Simulation summary

Crystal, Symmetry, Functional, Remark, Density [g/cm3]
FeTiF₆, C2, r2SCAN+U, -, 3.55
ScNbO4, I41/a, DFT-r2SCAN, elastically unstable, 5.11
LaRh₅SnP₂, P4/mmm, DFT-r2SCAN, -, 8.38
VAsO₄, Pnna, DFT-r2SCAN, -, 4.40
Eu2Be2GeO7, P-421m, DFT-r2SCAN, -, 6.17
LaNiSb₂, I4/mmm, DFT-r2SCAN, -, 7.43
FeAu₈, I4/mmm, DFT-r2SCAN, -, 17.6
AlMoF6, Fm-3m, r2SCAN+U, -, 3.43
La2Pt4Ge3As, P-4m2, DFT-r2SCAN, -, 11.4
Y₂Au₃Al₄Ge, P-4m2, DFT-r2SCAN, -, 8.13
CsAtF₂, R-3m, DFT-r2SCAN, elastically unstable, 4.66
Fe₈Si, I4/mmm, DFT-r2SCAN, elastically unstable, 7.47